Calculated properties

Task: estimate the DFT-PBE result for Ir2Si [P63/mmc, #194].
Answer: average DOS within approximately ±0.2 eV of the Fermi level 0.499 states/eV per atom

Q: What does DFT-PBE give for CuGaO2 [Cmc21, #36] ((001) in-plane biaxial strain of +1.5%)?
A: The average DOS within approximately ±0.2 eV of the Fermi level is 0.354 states/eV per atom.

Task: estimate the DFT-PBE result for a 2D form of RuFeCSe.
Answer: average DOS within approximately ±0.2 eV of the Fermi level 0.844 states/eV per atom, spin polarisation near the Fermi level -29.59 % and maximum site-projected spin moment 1.134 μB

Task: estimate the RPBE result for a 2D form of SnSTe.
Answer: average DOS within approximately ±0.2 eV of the Fermi level 0.400 states/eV per atom and average in-plane Young's modulus Y2D 23.01 N/m

Task: estimate the DFT-r2SCAN result for ReSTe [P-6m2, #187] (at 2 GPa).
Answer: average DOS within approximately ±0.2 eV of the Fermi level 0.848 states/eV per atom

Task: estimate the DFT-PBEsol result for MoRu3 [Pm-3m, #221].
Answer: average DOS within approximately ±0.2 eV of the Fermi level 0.893 states/eV per atom, average Fermi velocity 5.094 10⁵ m/s, isotropic shear modulus μ (Hill approximation) 179.6 GPa, Young's modulus (Voigt–Reuss–Hill average) 455.6 GPa, second-order elastic constant C11 482.8 GPa and second-order elastic constant C12 251.3 GPa

Task: estimate the DFT (LDA) result for SnSi3C2Ge2 [Cmm2, #35].
Answer: average DOS within approximately ±0.2 eV of the Fermi level 0.211 states/eV per atom

Task: estimate the DFT-PBE result for a 2D form of NbSSe.
Answer: average DOS within approximately ±0.2 eV of the Fermi level 0.683 states/eV per atom